Q: What does HSE06 ΔSCF on r2SCAN+rVV10 geometries give for a Sn atom (in C4H13N2OSn; bonded to O and 2 N, and to 2 O of the surface) of the adsorbed product of the step O-Sn(NMe2)3* + H2O → O-Sn(NMe2)2(OH)* + HNMe2 (earlier: Sn(NMe2)4 binds at O-H and loses NMe2 as HNMe2) on hydroxylated bixbyite In2O3(111), with 3.4 bridging OH per nm² (coverage 0.56 per nm²) (remark: its lab check passed, but had no case like this; its calibration, in a metal, may not carry over; the product may have lower forms)?
A: The Sn 3d5/2 core-level binding energy (CLBE, from the surface's pre-adsorption vacuum level, aligned to one measured peak) is 490.47 eV.